Computed values

- Al2V5H2 (space group #12): DFT (r2SCAN) energy above hull (E_hull) 56 meV per atom
- ZrZnIn (space group Amm2): DFT (r2SCAN) energy above hull (E_hull) 43 meV per atom
- Al3V4Ta (space group #47): DFT (r2SCAN) energy above hull (E_hull) 120 meV per atom
- Ho6RhBi2 (space group P-62m): r²SCAN+rVV10 energy above hull (E_hull) 10 meV per atom